{"compound": "BNH2F2", "space_group": "Cmc2_1", "method": "r2SCAN+rVV10", "Vzz(B) [×10²¹ V/m²]": -0.46, "η of the EFG at B": 0.72, "absolute value of eQV_zz/h at the boron nucleus [MHz]": 0.448, "highest-frequency B NQR line [MHz]": 0.242, "Vzz(N) [×10²¹ V/m²]": 2.22, "η of the EFG at N": 0.93}
{"compound": "Hf4NiCu", "space_group": "P4/mmm", "method": "r2SCAN", "dNN(Hf–Ni) [angstrom]": 2.76, "dNN(Hf–Cu) [angstrom]": 2.83}
{"compound": "La2RhGe3", "space_group": "Pmm2", "method": "r2SCAN", "g(EF) [per eV per atom]": 0.39}
{"compound": "Na2VCl4", "space_group": "Cmmm", "method": "r2SCAN+U", "electron band mass [m0]": 3.20}
{"compound": "CuMg(SeO4)2", "space_group": "P21/c", "method": "r2SCAN shifted to the HSE06 gap", "lowest photon energy with direct absorption coefficient α_dir ≥ 1 μm⁻¹ [eV]": 4.29, "computed blueshift of the absorption onset from the bandgap [eV]": 0.08, "lowest photon energy with direct absorption coefficient α_dir ≥ 10 μm⁻¹ [eV]": 4.41, "coefficient of direct absorption for 589 nm light [per μm]": 0.00, "limiting efficiency of a 0.5-micrometre-thick solar cell based on the direct absorption spectrum [%]": 0.0}
{"compound": "MgHf2ZrRh4", "space_group": "R-3m", "method": "r2SCAN", "avg. Bader charge (Mg) [e]": 1.58, "avg. Bader charge (Hf) [e]": 1.65, "avg. Bader charge (Zr) [e]": 1.68, "avg. Bader charge (Rh) [e]": -1.64}
{"compound": "TlH3Cl6", "space_group": "R3m", "method": "r2SCAN+SOC", "r2SCAN band gap with spin-orbit coupling [eV]": 2.12}
{"compound": "CaFeSi", "space_group": "P4/nmm", "method": "r2SCAN", "largest magnetic moment from the spin density integrated over an atomic sphere [μB]": 2.56}
{"compound": "RbUReO6", "space_group": "Imm2", "method": "r2SCAN+U", "DOS effective mass md* of the conduction band [m0]": 2.3, "300 K effective density of conduction-band states NC [cm⁻³]": 9e+19, "splitting between the lowest CB and the next like-spin CB [eV]": 0.02, "hole mass [m0]": 0.94, "DOS effective mass m*_DOS (holes) [m0]": 3.2, "valence band effective density of states Nv at 300 K [cm⁻³]": 1.5e+20}
{"compound": "LaPd3Al5", "space_group": "Cmcm", "method": "r2SCAN", "wavelength at the reflectance minimum [nm]": 430, "dip reflectance [%]": 41}
{"compound": "Tl4Sb2O5", "space_group": "Cm", "method": "r2SCAN", "conduction-band effective mass along b [m0]": 0.49, "electron effective mass at 19° from [10−1] [m0]": 0.76, "electron effective mass at 5° from [101] [m0]": 1.2}
{"compound": "ordered In0.5Ga1.5Sn", "space_group": "Cmmm", "method": "r2SCAN", "volume [A^3/atom]": 23}
{"compound": "KMg2ReN4", "space_group": "Pmn21", "method": "HSE06", "computed band gap [eV]": 3.5}
{"compound": "Li2BeI4", "space_group": "I-42m", "method": "r2SCAN shifted to the HSE06 gap+SOC", "static refractive index n(0)": 1.89, "high-frequency relative permittivity": 3.56, "n at 589 nm": 1.93, "optical birefringence (λ → ∞)": 0.003, "birefringence at 589 nm": 0.002, "Vd": 27}
{"compound": "Fe2CuAl2", "space_group": "R-3m", "method": "r2SCAN", "interband contribution to ε2 at 0.5 eV": 60, "interband contribution to ε2 at 0.75 eV": 40, "interband contribution to ε2 at 1 eV": 32, "interband contribution to ε2 at 1.25 eV": 35, "interband contribution to ε2 at 1.5 eV": 30, "interband contribution to ε2 at 2 eV": 22}
{"compound": "NiRh2Ir", "space_group": "Pmmm", "method": "r2SCAN", "magnetic moment [μB/atom]": 0.0}